DFT results

Within r2SCAN, Ni9Al2Ga (P4/mmm) is found to have a magnetic moment of 0.23 Bohr magnetons per atom.
The (110) surface of orthorhombic Hf$_{3}$ZnO (Cmcm) (9.6 Å film) was studied in vdW-DF-C09 (remark: doubtful: it includes the strain energy of another functional's geometry), where its surface energy equals 2.48 J m-2.
Hf substituting for Ti in TiClI2 (Ama2) (1 in 8) was studied in rVV10 (remark: doubtful), where its substitution energy equals -0.41 eV.
Within HSE06, an indium-on-aluminum substitution (InAl) in rhombohedral YSc$_{2}$AlO$_{6}$ (R3) (1 in 4) is found to have a substitution energy of 3.56 eV.
Within LDA, tetragonal Hf$_{2}$NbC$_{3}$ (I4/mmm) is found to have a N(E) within ~0.4 eV of E$_{F}$ of 0.247 states/eV per atom.
Within r²SCAN+SOC, a tantalum-on-hafnium substitution (TaHf) in hexagonal HfZrN$_{2}$ (P$\bar{6}$m2) (12.5% Ta) is found to have a N(E) within ~0.4 eV of E$_{F}$ of 0.255 states/eV per atom.
Se substituting for Cl (site 1 of 2) in Cs4AuHCl2 (P2/m) (1 in 8) was studied in LDA (remark: doubtful: it includes the strain energy of another functional's geometry), where its substitution energy equals 3.40 eV.
The (100) surface of tetragonal NdSeF (P4/nmm) (4.0 Å film) was studied in HSE06, where its ionization potential (IP) equals 6.52 eV.
A selenium-on-oxygen substitution (SeO) (next to 1 Nb and 2 Sc) in wolframite-type scandium niobate (P2/c) (1 in 16) was studied in optB86b-vdW (remark: doubtful: it includes the strain energy of another functional's geometry), where its substitution energy equals 5.66 eV.
A rhodium-on-magnesium substitution (RhMg) in akimotoite (magnesium metasilicate) (1 in 14) was studied in AK13, where its net spin magnetic moment per cell equals 0.998 μ_B.
The (100) surface of orthorhombic Nb$_{3}$B$_{4}$ (Immm) (7.8 Å film) was studied in WC (remark: doubtful: it includes the strain energy of another functional's geometry), where its surface energy equals 3.47 J m-2.
tetragonal KNa$_{2}$VO$_{4}$ (I$\bar{4}$2m) was studied in HSE06, where its lattice parameter a equals 5.718 Å, its lattice parameter c equals 7.458 Å, its D$_{calc}$ equals 2.724 g/cm^3, its mean nearest-neighbour (NN) spacing equals 1.991 Å and its shortest nearest-neighbor distance equals 1.705 Å.